{"compound": "MgCdZn2S4", "space_group": "R3m", "method": "DFT-PBEsol", "Debye temperature from elastic constants [K]": 296.1}
{"compound": "Pt2Mo-type MoNi2", "space_group": "Immm", "method": "PET-OMAD-S (machine-learned potential)", "remark": "without LO-TO splitting", "highest-frequency Γ mode without LO–TO splitting [cm⁻¹]": 250}
{"compound": "HfZr2N", "space_group": "No. 5", "method": "r2SCAN+SOC", "density of electronic states g(E) within roughly 0.2 eV on either side of the Fermi level [states/eV per atom]": 0.448}
{"compound": "InBiTa2O8", "space_group": "P-1", "system": "-1.6% biaxial strain in the (001) plane", "method": "AM05", "computed band gap [eV]": 3.18}
{"compound": "MgZn5S2Te4", "space_group": "No. 8", "method": "DFT-PBEsol", "remark": "doubtful", "static dielectric constant ε0": 10.5}
{"compound": "MgAgAs-type TiPtGe", "system": "(110) plane strained biaxially by +3%", "method": "evGW0@r2SCAN", "computed minimum direct band gap [eV]": 1.953}
{"compound": "HfSn4S6Se4", "space_group": "P3m1", "system": "+0.75% biaxial strain in the (0001) plane", "method": "r2SCAN+D3(BJ)-ATM", "elastic strain energy [meV atom⁻¹]": 1.272, "mean in-plane stress σ∥ (positive = tensile) [GPa]": 1.104}
{"compound": "CsN2", "space_group": "No. 139", "method": "MS-PBEl", "density of electronic states g(E) within roughly 0.2 eV on either side of the Fermi level [states/eV per atom]": 0.764, "average Fermi velocity [10⁵ m/s]": 3.315}